Pd2NaH2 (I4/mmm) by r2SCAN with the coupling to phonons => r2SCAN Sommerfeld coefficient 3.68 mJ/(mol K²)
Rh6CaP4 (P-6m2) by PBEsol with the coupling to phonons => electronic heat capacity coefficient γ_el 21.10 mJ/(mol K²)
LuSeF (Cmcm) by DFT (PBE) => formation energy -2.76 eV per atom
Zn2CaSi2 (I4/mmm) by DFT (r2SCAN) => net spin moment 0.00 μ_B/atom
Ag2KP (I4/mmm) by r2SCAN+rVV10 => static ε_r 12.6
Hg2Ge2O5 (C2) by hybrid DFT (HSE06) => formation energy -1.21 eV per atom
GeS2 (germanium disulfide) (P42/nmc) by r2SCAN+rVV10 => theoretical density 3.42 g cm⁻³, ΔE vs. competing phases 26 meV atom⁻¹, atomisation energy per atom 3.78 eV per atom; vs experiment: GeS2 (orthorhombic, Fdd2): density 2.942 g/cm³ (287 K); GeS2 (phase not stated): cohesive energy 3.63 eV per atom (heats of formation)
rock-salt lithium fluoride by DFT (r2SCAN) => static ε_r 8.5; vs experiment: static permittivity 9.27 (298 K, static field)
AlS (aluminum monosulfide) (P63/mmc) by a fit to the RPA's screening (on r2SCAN's bands) => inverse screening radius 1.20 Å⁻¹
TlNbO3 (thallium niobate) (P4mm) by vdW-DF-cx => polar well depth 14.9 meV atom⁻¹
RaIF (P4/nmm) by hybrid DFT (HSE06) => theoretical electronic band gap 5.24 eV
Re2TlNaO8 (P-3m1) by DFT (r2SCAN) => ε_inf 2.71
CoScO3 (R3c) by DD-r2SCANH => theoretical electronic band gap 3.09 eV
PbRaF6 (R-3) by DFT (r2SCAN) => theoretical density 7.14 g cm⁻³, ΔE vs. competing phases -78 meV atom⁻¹, atomisation energy per atom 4.14 eV per atom
TiOCl (Pmmn) by DFT (r2SCAN) => width of the transparency window above the lowest plasmon 0.38 eV, hyperbolic window width ΔE 1.70 eV, chroma C* 62, color coordinate L* 69, red–green coordinate a* 14, colour coordinate b* 60
ThAuSi (P-6m2) by PBEsol with the coupling to phonons => electronic heat capacity coefficient γ_el 16.75 mJ/(mol K²)
AgMg2Sr (Cmcm) by DFT (r2SCAN) => hyperbolic window width ΔE 0.00 eV, chroma C* 10, color coordinate L* 84, red–green coordinate a* -2, colour coordinate b* -9, minimum principal-axis plasma energy ħω_p,min 3.78 eV
LiAlO2 (lithium aluminate) (P4/nmm) by DFT (r2SCAN) => ε_inf 2.65, lowest Γ-point optical vibrational wavenumber 190 cm⁻¹, highest Γ-point phonon frequency including LO–TO splitting 978 cm⁻¹, total hyperbolic bandwidth 475 cm⁻¹
MoSi2-type PdTi2 (I4/mmm) by DFT (r2SCAN) => electrical resistivity due to phonon scattering at 300 K in the direction of highest conductivity, calculated with r²SCAN 13.86 μΩ-cm
GaRh5Mg2B2 (P4/mbm) by DFT (r2SCAN) => average volume per atom 12.7 Å^3/atom
Ni2YP2 (I4/mmm) by DFT (r2SCAN) => flat-surface solar absorptance 48 %, plasmonic figure of merit −ε′/ε″ at 633 nm 0.00, optical reflectance for 633 nm light 46 %, reflectance contrast between polarisations at 633 nm 7 points, intermediate-to-maximum principal plasma frequency ratio 0.87, daylight transmittance at a film thickness of 10 nm 32 %
Pb2Ni3Lu3 (Cmcm), wavelength: 633, thickness: 10 by r2SCAN+rVV10, for the best-conducting or the mean polarisation => energy ħω_pl of the lowest plasma resonance (highest-conductivity or mean polarisation) 14.73 eV
BiBaRb (Pnma), element: Ba by r2SCAN, harmonic => lowest zone-center optical phonon frequency from r2SCAN (imaginary modes shown as negative) 31 cm⁻¹, largest vibrational wavenumber at the Brillouin-zone centre (r2SCAN, LO shift omitted) 99 cm⁻¹, min. cell-doubling phonon freq. (r2SCAN, imaginary as negative) 18 cm⁻¹, max. imag. phonon freq. (r2SCAN, listed as negative, 0 if none) 0 cm⁻¹, highest phonon frequency calculated with r2SCAN 108 cm⁻¹, average phonon frequency (r2SCAN) 62 cm⁻¹
K2AlF5 (potassium pentafluoroaluminate) (P4/mmm) by r2SCAN+rVV10 (remark: without LO-TO splitting) => maximum zone-center phonon frequency (no LO-TO splitting) 641 cm⁻¹